DFT results

Cu2SiSeS2 (Imm2)
functional: r2SCAN shifted to the HSE06 gap
computed onset–gap separation (E_onset − E_gap): 0.14 eV
photon energy hν at the 10 per micron onset of direct absorption: 3.35 eV
direct absorption coefficient at 589 nm: 5.5 per μm
maximum theoretical PV efficiency for a 0.5-micrometer-thick absorber (direct absorption only): 28.2 %

Ti4CBi2 (No. 55)
functional: r2SCAN meta-GGA
N_3d(EF) of Ti in states/(eV·Ti atom): 1.07
N_2p(EF) of C in states/(eV·C atom): 0.034
N_6s(EF) of Bi in states/(eV·Bi atom): 0.015
N_6p(EF) of Bi in states/(eV·Bi atom): 0.14

FeSnIrO6 (P-31c)
functional: r2SCAN+U
bulk/shear modulus ratio: 2.35
longitudinal acoustic velocity: 6.14 km/s
shear-wave speed cs: 3.20 km/s
mean sound velocity vm: 3.58 km/s
θ_Debye: 479 K
minimum lattice thermal conductivity: 1.4 W/(m K)

Hf2AsTe2 (R-3m)
functional: r2SCAN+rVV10
N_5d(EF) of Hf in states/(eV·Hf atom): 0.49
N_4s(EF) of As in states/(eV·As atom): 0.007
N_4p(EF) of As in states/(eV·As atom): 0.073
N_5s(EF) of Te in states/(eV·Te atom): 0.005
N_5p(EF) of Te in states/(eV·Te atom): 0.15

Sc5Sb4As (No. 139)
functional: r2SCAN meta-GGA
dNN(Sc–As): 2.72 Å
dNN(Sc–Sb): 2.88 Å

Na2Fe(CO3)(PO4) (No. 11)
functional: r2SCAN+U
density-of-states mass of conduction electrons: 18 m₀
effective density of states in the conduction band at 300 K: 1.9e+21 cm^-3
energy distance to the next-lowest conduction band with the same spin orientation: 0.03 eV
density-of-states mass md* for holes: 19 m₀
effective valence band density of states (300 K): 2.1e+21 cm^-3
separation of the two highest valence bands in the VBM spin channel: 0.01 eV

LaScAgZn (No. 216)
functional: r2SCAN meta-GGA
interband ε2 averaged over 800–2500 nm: 35

Ca4ScMg5 (P4/mmm)
functional: r2SCAN meta-GGA
remark: metallic, and in good metals electrons carry most of the heat
bulk/shear modulus ratio: 1.67
longitudinal acoustic velocity: 5.41 km/s
shear-wave speed cs: 3.12 km/s
mean sound velocity vm: 3.46 km/s
θ_Debye: 334 K
minimum lattice thermal conductivity: 0.68 W/(m K)